Calculated properties

DD-r2SCAN gives the ruthenium interstitial in GaN (net spin 1 μB at charge +1 and 0 μB at charge 0, in a metastable form at charge +1) (remark: one charge is never the lowest (negative U); the spin is unsure; such values missed their lab check) a reorganisation energy λ for q = +1, starting at the q = 0 equilibrium geometry of 0.52 eV, a S (q = +1, from the q = 0 geometry) of 10, an effective harmonic phonon energy of the q = +1 potential energy curve in the +1/0 configuration coordinate diagram of 43 meV, a reorganisation energy λ for q = 0, starting at the q = +1 equilibrium geometry of 0.53 eV, a S (q = 0, from the q = +1 geometry) of 10 and an effective harmonic phonon energy of the q = 0 potential energy curve in the +1/0 configuration coordinate diagram of 45 meV.

r2SCAN-D4//ωB97X-D3(BJ) gives the gas-phase ion-pair formation e⁻ + AlH(AsH3) → AlH⁻ + AsH3⁺ + e⁻ (remark: not checked against measurements; the neutral has a lower form) a 0 K thermochemical threshold energy of 9.56 eV.